compound & symmetry & case & functional & remark & result \\
\hline
Pd2AuGa2 & P4/mbm & - & DFT-r2SCAN & - & ħω_p (intraband, unscreened) 5.67 eV; minimum unscreened plasma energy over polarizations 5.43 eV; lowest plasmon frequency 12.42 eV; solar absorptance at zero transmittance 39 %; T$_{vis}$ of a 10 nm film 24 %; hyperbolic window width 0.00 eV \\
Mn$_2$Nd$_2$BaO$_7$ & I4/mmm, No. 139 & - & r2SCAN+U & 4f levels left out & total mag. moment w/o 4f contribution 8 μB per formula unit; μ₀M (excl. 4f moments) 0.59 T; percentage spin polarisation at E$_F$ without 4f moments 100 \\
AuLiI$_4$ & P2$_1$/c, No. 14 & - & r2SCAN+rVV10 & - & intralayer electron effective mass 0.97 m0; electron density-of-states effective mass 1.2 m0; conduction band effective density of states N$_c$ at 300 K 3.3e+19 per cm³; energy separation to the next conduction band 0.58 eV; effective mass of a hole (m*$_h$) 1.9 m0; hole eff. mass (in-plane) 2.4 m0 \\
Ru$_7$Yb$_4$Sb$_6$ & Im$\bar{3}$m, No. 229 & Mössbauer hyperfine parameters of 121Sb & DFT-r2SCAN & - & δ$_{IS}$ (Sb, rel. to InSb) 2.10 mm/s; Sb quadrupole coupling constant -0.55 mm/s; V$_{zz}$ at the Sb nucleus 1.26 ×10²¹ V/m²; Sb quadrupolar asymmetry parameter η$_Q$ 0.00 \\